Simulation summary

compound  space group  case  method  remark  result
amorphous In-Ga-Zn oxide (In:Ga:Zn = 3:2:1)  -  O atom (neighbours In at 2.13 Å (which has 4 O), In at 2.25 Å (5 O), In at 2.27 Å (5 O), In at 2.39 Å (6 O), In at 2.63 Å (4 O); 3.08 Å from the defect) at an O vacancy holding one H (charge -1; as H on metal; the missing O was bonded to 2 In and 1 Zn; nearest metals In at 2.0 Å, Zn at 2.3 Å, In at 2.5 Å, Ga at 2.8 Å and Ga at 3.4 Å)  r2SCAN ΔSCF  not checked against measurements; a learned potential made the glass; it may ionize in a larger cell; metals trap two of the electrons, and in HSE06 such forms are almost never as stable as charge +1; without the cell's charged background, about 0.2 eV higher per unit of positive charge  O 1s core-level shift (CLS) from the mean O binding energy in the pristine film -0.63 eV
bare Ru(0001) surface  -  reaction Zr(NMe2)4 → Zr(NMe2)3* + NMe2* (Zr(NMe2)4 = tetrakis(dimethylamido)zirconium), 1.01 nm² periodic slab, gas held at 10 Pa  transition-state theory on rev-vdW-DF2//r2SCAN+rVV10  this method missed its lab check on sticking probabilities; crowded by its periodic images; with estimated vibrations  log10 of the surface reaction rate constant relative to the adsorbed state, k in s⁻¹, T = 250 °C 7.4
anatase TiO2 with 3 Ga for Ti and 1 interstitial Ga in 12 formula units  -  lowest arrangement found, stress-free, space group P1  r2SCAN+rVV10  not checked against measurements  ECN of Ga 5.6; maximum atomic displacement of O relative to its ideal position 0.32 angstrom
glassy Ga$_{2}$O$_{3}$  -  Ga atom (bonded to 4 O; to 5 O without the defect; 2.25 Å from the defect) at an O vacancy (charge +2; the missing O was bonded to 3 Ga; nearest metals Ga at 2.2 Å, Ga at 2.4 Å, Ga at 2.7 Å, Ga at 3.4 Å and Ga at 3.5 Å)  r2SCAN  such values missed their lab check; a learned potential made the glass  ⁷¹Ga quadrupole coupling constant (C_Q) -22.1 MHz; quadrupole asymmetry parameter η 0.33
Cl at the symmetric Σ7 [-111] tilt grain boundary on the (321) plane in bcc Mo  -  one solute per 0.93 nm² of boundary area  r2SCAN  not checked against measurements  free surface segregation energy E$_{seg}$ (bulk Mo substitutional reference, as-cleaved solute site, exothermic negative) -6.14 eV
Ca$_{2}$Pt$_{2}$In intermetallic  #15  structure optimized with r2SCAN, axes chosen so that a > c > b  r2SCAN + SOC + Boltzmann transport with a constant relaxation time  the same calculation in r2SCAN missed its lab check on Hall coefficients for a constant mean free path; the mean Hall coefficient's sign depends on the scattering that is assumed  directionally averaged low-field Hall coefficient R$_{0}$ at T = 295 K -8.70 ×10⁻¹⁰ m³/C
H2 adsorbed on Ir(111) precovered with 5.8 O per nm²  -  1.03 nm² cell  rev-vdW-DF2  a stray imaginary mode, so a lower structure may lie near; an adsorbed state may be short-lived; only a state on top of the layer, and a chemisorbed one may have been missed  q$_{ads}$ (Bader) 0.01 e; Δφ on adsorption -0.05 eV; highest-frequency harmonic mode of the adsorbate 4197 cm⁻¹
isolated slab with 6 metal-atom layers built from bulk P21/c ZrO$_{2}$ in the (001) orientation  -  HF coverage of 2 per 27 Å² on each side  r2SCAN+rVV10  not checked against measurements; sensitive to the arrangement of H; the k-mesh can miss a band edge  IP (average of both sides) 7.44 eV; electron affinity averaged over both surfaces 3.16 eV; theoretical energy gap (counting any surface states) 4.27 eV
silicon carbide  #186  4H phase, sheared along [0001] on (10-10), remaining stresses zero  r2SCAN  -  volume strain ε$_{V}$ under 21% applied shear strain -0.3 %; volume strain ε$_{V}$ under 24.5% applied shear strain -0.4 %; volume strain ε$_{V}$ under 28% applied shear strain -0.4 %; volume strain ε$_{V}$ under 29.8% applied shear strain -0.1 %
B substituting for Si at the coincidence interface of tetragonal MoSi2(110) with Si-terminated 3C-SiC(111)  -  substitutional on Si (1.1 Å from the interface plane, one solute per 0.71 nm²), 4:9 commensurate cells, misorientation 0.1°, SiC strains -2% and -2.3%  r2SCAN  not checked against measurements; an idealized interface, with no sites tried inside the SiC  ΔE$_{seg}$ from a substitutional site in bulk MoSi$_{2}$ (negative = attractive) 0.09 eV
bare amorphous InGaZnO4  -  Cl atom (bonded to Ta; Cl-Ta 2.32 Å) of intact adsorbed TaCl5, coverage 0.86 per nm²  HSE06 ΔSCF on r2SCAN+rVV10 geometries  not checked against measurements; one small patch, and a learned potential made the glass; partly dissociated, with a bond stretched by over 18%; a bond of the surface opens  shift in chlorine 2p3/2 binding energy from that of chlorine bonded to tantalum at a distance of 2.27 Å in TaCl$_{5}$ vapour -1.68 eV
dissociative electron ionisation of an isolated S$_{2}$F$_{2}$ molecule into SSF⁺, atomic fluorine and 2 outgoing electrons  -  parent molecule: disulfur difluoride  PBE0-D3(BJ)//ωB97X-D3(BJ)  not checked against measurements  0 K thermochemical threshold energy 12.46 eV
amorphous multicomponent oxide with In, Ga and Zn cations in a mole ratio of 3:1:1  -  O atom (bonded to 3 In; to 4 In without the defect; 3.29 Å from the defect) at an O vacancy holding one H (charge +1; as H on metal; the missing O was bonded to 3 In and 1 Ga; nearest metals Ga at 1.7 Å, In at 2.3 Å, In at 2.6 Å, In at 2.7 Å and In at 3.3 Å)  r2SCAN  not checked against measurements; a learned potential made the glass; without the cell's charged background, about 0.2 eV higher per unit of positive charge; with the core hole its sign may differ  O 1s binding energy shift in the initial-state approximation, relative to the O mean in the pristine film -0.21 eV; initial-state O 1s core-level shift (CLS) from the same atom's binding energy in the pristine structure -0.19 eV
gaseous BCl  -  name: boron monochloride  r2SCAN-D4//ωB97X-D3(BJ)  -  adiabatic ionization energy 9.55 eV
epitaxial Pd strained to the in-plane lattice of Ag(100)  -  3 monolayers  r2SCAN+rVV10  -  work function (WF) 5.05 eV; d$_{min}$(first layer–Ag_sub) 2.80 angstrom; first-layer Bader charge per atom -0.09 e; top-layer spin magnetic moment per atom (Hirshfeld, absolute value) 0.42 μ_B; d-band center of the top layer relative to the Fermi level -1.71 eV
O_3≡Si• defect near the SiO$_{2}$/Si(001) interface (model 2)  -  2.6 Å into the amorphous SiO2 from interface 1, total charge 0, reaction: Si-H + H′2 → Si-H′ + HH′  r2SCAN + harmonic transition-state theory  one path at one site in one model; only H's modes are counted; no tunnelling; the same calculation in HSE06 missed its lab check  KIE (k$_{H}$/k$_{D}$) of the forward reaction at 125 °C 1.6; KIE (k$_{H}$/k$_{D}$) of the forward reaction at 400 °C 1.8; reverse H/D kinetic isotope effect at 125 °C 1.7; reverse H/D kinetic isotope effect at 400 °C 1.9